Computed values

Task: estimate the DFT (r2SCAN) result for CrMnB2 (space group Amm2).
Answer: mean Bader basin volume (Cr) 8.7 Å³, mean Bader basin volume (Mn) 8.9 Å³ and mean Bader basin volume (B) 7.9 Å³